First-principles data

According to r2SCAN meta-GGA, MnIr4Ga3 (I4/mmm) has a lattice parameter along the a axis of 4.277 Å and a lattice constant c of 12.11 Å. At the HSE06 hybrid DFT level, a (0 1 0)-oriented Rb3Li2I5 surface (Immm) (9.1 Å slab) (remark: doubtful: the cells may differ in a second way, such as a distortion that only some of them made, so their differences needn't come from the stated change) shows an E_surf of 0.09 J/m². At the MS-PBEl level, the neutral nitrogen vacancy in TaNbN2 (P-3m1) (36 atoms/cell) shows an electronic density of states near the Fermi level (within about 0.4 eV) of 0.363 states/eV per atom. At the mBEEF level, neutral copper in an interstitial position in In4PAs2Sb (P1) (32 atoms/cell) shows a calculated electronic gap between occupied and empty levels of 0.000 eV.